Calculated properties

rhombohedral Zr5C4N [R-3m] was studied in r2SCAN, where its London penetration depth λL in the clean limit equals 58 nm, its r2SCAN superconducting coherence length in the clean limit, including any spin-orbit correction equals 1797 nm, its λep⟨(ħω)²⟩ in r²SCAN, including any correction for spin–orbit coupling equals 953 meV² and its logarithmic average phonon frequency ω_log in r2SCAN, including any spin-orbit correction equals 41.1 meV.